{"compound": "RuPd", "space_group": "P-3m1", "method": "HSEsol", "calculated bandgap energy [eV]": 0.00}
{"compound": "GeSi5", "space_group": "C222", "method": "GFN1-xTB (tight binding)", "calculated bandgap energy [eV]": 0.26}
{"compound": "ZrMoWO8", "space_group": "Cm", "system": "at 12 GPa", "method": "evGW@r2SCAN", "calculated bandgap energy [eV]": 5.19}
{"compound": "Al4B3As7", "space_group": "Imm2", "method": "WC", "calculated bandgap energy [eV]": 0.74}
{"compound": "Y3ScGeBiS2", "space_group": "Pm", "method": "HSE06", "calculated bandgap energy [eV]": 0.00}
{"compound": "C5H5FIN", "space_group": "P21/m", "method": "HSE06+D3", "calculated bandgap energy [eV]": 3.05}
{"compound": "Ag4MgP2", "space_group": "P42/mnm", "method": "HSE06", "calculated bandgap energy [eV]": 0.00}
{"compound": "monoclinic benzene (C6H6)", "space_group": "P21/c", "method": "DD-PBE0", "calculated bandgap energy [eV]": 7.06}
{"compound": "ordered Mg0.5Zn0.5Se", "space_group": "R3m", "method": "SCAN", "calculated bandgap energy [eV]": 2.11}
{"compound": "Ti2SiN", "space_group": "R-3m", "method": "HSE06", "calculated bandgap energy [eV]": 0.00}
{"compound": "Sc2SbO2", "space_group": "I4/mmm", "method": "HSE06", "calculated bandgap energy [eV]": 0.00}
{"compound": "Sn3Ti3Ta2Zr", "space_group": "Amm2", "method": "HISS", "calculated bandgap energy [eV]": 0.00}
{"compound": "CuLi2SbS4", "space_group": "Pc", "system": "biaxially strained by +1% in the (001) plane", "method": "LAK", "calculated bandgap energy [eV]": 1.33}
{"compound": "Nb5Ir4Pd", "space_group": "P4/mmm", "method": "optB88-vdW", "calculated bandgap energy [eV]": 0.00}
{"compound": "Pt2LaSbAs", "space_group": "P4/nmm", "method": "r2SCAN+SOC", "calculated bandgap energy [eV]": 0.00}
{"compound": "Sn3As2Se6", "space_group": "P-3", "method": "LAK", "calculated bandgap energy [eV]": 0.26}